Simulation summary

BH₂OC(CH₃)(CHC(CH₃)(O))* → acac* + BH₂* on Ru(101̄5), acac: acetylacetonate
functional: RPBE//rev-vdW-DF2
remark: not checked against measurements
reaction energy relative to isolated adsorbed species, without coadsorbate interactions: -0.58 eV

coincidence interface of Rh(111) with N-terminated TiN(111), periodic interface cell with 16:13 surface cells, 13.9° between the lattices, TiN strain -0.4% × -0.4%
functional: r²SCAN
remark: an idealized interface
lowest formation energy of an interfacial Rh vacancy (against bulk Rh): 0.42 eV
lowest formation energy of an interfacial Rh interstitial (against bulk Rh): 4.10 eV

the gas-phase reaction Ti(iBu)Cl3 → TiCl3 + iBu
functional: a collision-limit estimate on ωB97M(2)//PBE0-D3(BJ)
remark: not checked against measurements
log10 of the upper limit to the high-pressure-limit rate constant (s⁻¹) at 200 °C: -4.3
log10 of the upper limit to the high-pressure-limit rate constant (s⁻¹) at 300 °C: 0.0
log10 of the upper limit to the high-pressure-limit rate constant (s⁻¹) at 400 °C: 2.9

unpassivated Cu(111) surface, reaction HfCl4 → HfCl3* + Cl* (dissociative adsorption), 0.88 nm² supercell
functional: rev-vdW-DF2//r2SCAN+rVV10
remark: r2SCAN+rVV10 missed its lab check on barriers
Ea from the adsorbed state: 0.09 eV
transition-state energy relative to the separated reactants: -0.63 eV
reverse reaction barrier: 0.04 eV
max(Ej − Ei) over all states i and later states j of the reaction path: 0.09 eV

gas-phase reaction YCp3(SMe2) → YCp3 + Me2S
functional: ωB97M(2)//PBE0-D3(BJ)
remark: not checked against measurements
BDE_298: 66.7 kJ/mol

an adlayer of SiF on W(110), 1.14 nm² cell
functional: optB88-vdW//rev-vdW-DF2
mean formation energy per adsorbate at 12.3 per nm², referenced to HF(g), SiH₄(g) and H₂(g): -2.16 eV

amorphous SiO2 with 4.1 OH per nm², reaction O-H* + Si(OH)(OtBu)3 → O-Si(OtBu)3* + H2O (Si(OH)(OtBu)3 = tris(tert-butoxy)(hydroxy)silane), 1.45 nm² cell
functional: optB88-vdW//r2SCAN+rVV10
remark: not checked against measurements; one patch of a glass that a learned potential made; the slab has a lower form
energy change of reaction from isolated reactants to adsorbed products: -1.40 eV
reaction energy between isolated reactants and isolated products: -1.31 eV
product desorption energy: 0.09 eV

a-Ga-Zn-O (cation ratio Ga:Zn = 1:5), O atom (bonded to 1 Ga and 2 Zn; 3.53 Å from the defect) at an O vacancy (charge +2; the missing O was bonded to 1 Ga and 3 Zn; nearest metals Zn at 2.1 Å, Zn at 2.2 Å, Zn at 2.3 Å, Ga at 2.4 Å and Zn at 3.5 Å)
functional: r²SCAN
remark: such values missed their lab check; a learned potential made the glass; includes a lasting rearrangement of the glass
¹⁷O NMR quadrupolar coupling parameter C_Q: 4.31 MHz
electric field gradient asymmetry parameter: 0.79

C (Fd-3m), interstitial Fe, in the lowest form on its migration path
functional: HSE
remark: the same calculation in r2SCAN missed its lab check
ΔV_rel (q = +1, EF = EV): 14.6 Å³
ΔV_rel (q = +1, EF = EC): 15.4 Å³

bare amorphous HfO₂ substrate, full inhibitor layer of aniline (bound by aniline → C6H6N* + H*), 1.19 nm² supercell, coverage of 1.7 molecules/nm²
functional: r2SCAN+rVV10
remark: one patch of a glass that a learned potential made; some protons have moved
θ_vdW: 0.60
diameter of the largest opening between the molecules: 4.1 Å
mean vertical distance from the surface to the molecules' topmost atoms: 3.0 Å

W in place of one Ti atom 4.0 Å below the Al-terminated Al3Ti(110) surface
functional: BEEF-vdW on rescaled rev-vdW-DF2 geometries
remark: the same calculation in rev-vdW-DF2 missed its lab check on pure metals
energy to replace one titanium atom with tungsten using the elemental solids as reservoirs: 0.64 eV

Σ13 (320)[001] symmetric tilt grain boundary in rock-salt TiN
functional: r2SCAN + Landauer transport
remark: this method missed its lab check on pure metals' clean boundaries; may not be converged
specific resistance: 1.06 fΩ m²
electron reflection coefficient R (mean): 57.0 %
G/A (Landauer): 0.5366 ×10¹⁵ S/m²

monoclinic ZrO₂ (P2₁/c), O vacancy, 4-fold Zr-coordinated O site, mean distance 2.21 Å, total magnetic moment 1 μB for q = +1 and 0 μB for q = 0, metastable configuration for q = +1
functional: HISS
remark: such values missed their lab check
luminescence band width at 0 K for capture of an electron by the defect with charge +1: 0.51 eV

wurtzite GaN doped with Zn on 18.8% of cation sites and charge-compensated by vacancies on 6.25% of the N sites, relaxed lattice parameters and positions (zero stress), one Ga₃₉Zn₉N₄₅ SQS, no configurational averaging
functional: HSE06 on r2SCAN+rVV10 geometries
remark: this method missed its lab check
theoretical band gap (counting any defect levels): 1.6 eV

tetragonal (P42/nmc) Hf0.5Zr0.5O2 with La on 6.25% of the cation sites, Sc on 6.25% of the cation sites and compensating vacancies on 3.12% of the O sites, stress-free, one quasi-random Hf14Zr14La2Sc2O62 cell
functional: HSE06 on r2SCAN+rVV10 geometries
remark: the same calculation in r2SCAN+rVV10 missed its lab check; the polar phase is strongly distorted
relative energy (polar Pca2_1 phase = 0): 1.7 meV per formula unit

gas-phase reaction NH3 + SiF(OSiH3)3 → HF + Si(NH2)(OSiH3)3, second reactant: a molecular model of a fluoride; surface modeled: silica
functional: transition-state theory with Eckart tunneling on CCSD(T)//ωB97X-D3(BJ)
remark: not checked against measurements
log10 of the bimolecular rate constant in cm³/(molecule·s) at 100 °C (high-pressure limit): -29.4
log10 of the bimolecular rate constant in cm³/(molecule·s) at 200 °C (high-pressure limit): -26.2
log10 of the bimolecular rate constant in cm³/(molecule·s) at 300 °C (high-pressure limit): -24.0
log10 of the bimolecular rate constant in cm³/(molecule·s) at 400 °C (high-pressure limit): -22.4

wurtzite GaN (P63mc), B on Ga's site next to interstitial H, charge +1, Cs symmetry, local vibrational mode: the 5th highest of 13
functional: r²SCAN
kinetic energy distribution (KED) fraction for the most strongly contributing of 3 N atoms located 1.52 Å from the defect B: 0.36
mode kinetic energy fraction on N at 1.52 Å from the defect B atom (2nd highest value among 3 such neighbors): 0.18
fraction of the mode's kinetic energy on an N atom 1.52 Å from the defect's B (3rd largest fraction among 3 such atoms): 0.17
fraction of the mode's kinetic energy localized on the defect's H atom: 0.16
fraction of the mode's kinetic energy on one N atom 1.01 Å from the defect H atom: 0.05
fraction of the mode's kinetic energy localized on the defect's B atom: 0.03

elementary step CH₂OH* + * → CH₂* + OH* on tetragonal MoSi₂(112) with Si termination
functional: harmonic transition-state theory on optB88-vdW//rev-vdW-DF2
remark: the same calculation in rev-vdW-DF2 missed its lab check on barriers
log10 of the rate constant of the forward reaction in s⁻¹ at 200 °C: 3.2
log10 of the rate constant of the forward reaction in s⁻¹ at 300 °C: 4.8
log10 of the rate constant of the forward reaction in s⁻¹ at 400 °C: 5.9
log10 of the reverse rate constant in s⁻¹ at 300 °C, per site at unit coverages: -7.5

H/Si(001)-(2×1) surface, reaction SnCl2(g) + H* → SnHCl2* (insertion in a surface bond) at a surface Si atom, cell area 2.36 nm²
functional: HSE06-D3(BJ)//r2SCAN+rVV10
remark: not checked against measurements
E_ads before reaction (negative = bound): -0.79 eV
ΔE from reactants at infinite separation to product: -0.69 eV

SiH₃OC(CH₃)(CHC(CH₃)(O))(a) → SiH₂OC(CH₃)(CHC(CH₃)(O))(a) + H(a) on CoSi (100) with Co/Si termination
functional: RPBE//rev-vdW-DF2
remark: a lower, chelated state may have been missed; it probably has a faster way to split
activation energy (Ea) relative to the adsorbed reactant state: 0.12 eV

Sc-doped antipolar orthorhombic Pbca ZrO₂ with 12.5% Sc on the cation sites and 3.12% charge-compensating O vacancies on the O sites, relaxed lattice parameters and positions (zero stress), one Zr₂₈Sc₄O₆₂ SQS, no configurational averaging
functional: LDA
remark: not checked against measurements
short lattice constant of the pseudocubic cell: 4.997 Å
intermediate edge length of the pseudocubic cell: 5.057 Å
longest pseudocubic lattice constant: 5.163 Å

a-InGaZnO₄ model prepared by cooling at 3 K/ps, Ga atom (bonded to 4 O at 1.80 to 1.90 Å), sample 7, generated by quenching, no defect introduced
functional: HSE06 on r2SCAN geometries
remark: such values missed their lab check; a learned potential made the glass
⁷¹Ga C_Q: 18.9 MHz

amorphous Pd₇₈Cu₆Si₁₆, equal spin-up and spin-down densities imposed
functional: r²SCAN
remark: not checked against measurements; a learned potential made the glass
mass per unit volume: 10.33 g cm⁻³
density of states at the Fermi level: 0.42 states/(eV atom)

wurtzite ZnO, substitutional Mg on the Zn site, charge 0, atom: Zn with 4 O at 1.97 to 1.98 Å, 3.2 Å from the defect
functional: PBEsol ΔSCF on r2SCAN geometries
remark: such values missed their lab check, which had only other elements
Zn 2p core-level shift (CLS) referenced to the ideal bulk crystal: 0.02 eV

uncovered (0001) face of cobalt, surface Co atom (bonded to H and 9 Co; level with the adsorbate-free surface's top heavy atom; one of 4 alike) beside reacted H2S (split into S (on Co) and 2 × H (on Co)), coverage 1.19 × 10¹⁴ cm⁻²
functional: PBEsol ΔSCF on r2SCAN+rVV10 geometries
remark: its calibration, in a metal, may not carry over; other products may be lower; about the mean of a spin-split line
binding energy Eb of the cobalt 2p3/2 level with respect to the Fermi energy after calibration to one experimental line: 778.20 eV

gas-phase reaction GeMe3(iPr) → GeMe3 + iPr
functional: a collision-limit estimate on ωB97M-V//PBE0-D3(BJ)
remark: not checked against measurements
log10 of the upper limit to the high-pressure-limit rate constant (s⁻¹) at 200 °C: -13.9
log10 of the upper limit to the high-pressure-limit rate constant (s⁻¹) at 300 °C: -8.1
log10 of the upper limit to the high-pressure-limit rate constant (s⁻¹) at 400 °C: -4.0

reaction AlH(MeCp)* → Al(MeCp)* + H* on Al/Sc-terminated Al3Sc(111)
functional: optB88-vdW//rev-vdW-DF2
remark: the same calculation in rev-vdW-DF2 missed its lab check
activation energy (Ea) relative to the adsorbed reactant state: 0.25 eV

rutile TiO2 with 2 Er for Ti and 1 O vacancy in 16 formula units, lowest arrangement found, stress-free, space group P1, the ideal rutile cell's axes a ≤ b
functional: GGA-PBEsol
remark: the same calculation in PBEsol on the r2SCAN+rVV10 structure missed its lab check; the rutile cell can't hold a distortion that may lower it
a-axis high-frequency permittivity ε∞: 6.21
optical dielectric constant along the b axis: 6.14
high-frequency dielectric constant along c: 7.10

distorted cubic TaN(100) without adsorbates, C atom (bonded to 3 H and N; one of 4 alike) of intact adsorbed SiMe2(NMe2)2, coverage 0.65 × 10¹⁴ cm⁻²
functional: r2SCAN ΔSCF on r2SCAN+rVV10 geometries
remark: not checked against measurements; the thin slab distorts; the surface is metastable, as it has a lower form; partly dissociated, with a bond stretched by over 18%; the slab is probably too thin, so it may be 0.4 eV off; the hole is probably overscreened in this small cell
work-function-corrected C 1s BE shift (adsorbate-free surface Φ added) relative to C bonded to 3 H and N in gas-phase Me2Si(NMe2)2: -1.47 eV
final-state (screening) part of the C 1s shift (relative to C bonded to 3 H and N in gaseous SiMe2(NMe2)2, after adding the adsorbate-free surface's work function): -2.16 eV

Ni adatom defect in free-standing monolayer MoS₂ (2H phase)
functional: rev-vdW-DF2
remark: not checked against measurements
binding energy of the free neutral atom to the sheet (positive if bound): 3.43 eV

gaseous Ir(C5Me5)(cod), name: (1,5-cyclooctadiene)(pentamethylcyclopentadienyl)iridium
functional: B2GP-PLYP-D3(BJ)//ωB97X-D3(BJ)
remark: not checked against measurements
ionization energy without geometry relaxation: 6.60 eV
first adiabatic ionization energy: 6.23 eV

unsupported (101̄0) nanosheet of 6 cation layers taken from the wurtzite polymorph of AlN (P6_3mc), 2×1 slab, coverage of 2 H₂O per 31 Å² on each face
functional: LDA on r2SCAN+rVV10 geometries
remark: the same calculation in r2SCAN+rVV10 missed its lab check
surface energy (mean of both faces, relative to the crystal and free H2O at 0 K): -1.1 J/m^2
mean H₂O uptake energy per molecule, relative to the adsorbate-free film (negative if downhill): -3.400 eV